DFT results

## tetragonal K₂NaBiF₆ (potassium sodium bismuth fluoride) (#123)
HSE06@PBE results
calculated smallest direct gap: 4.501 eV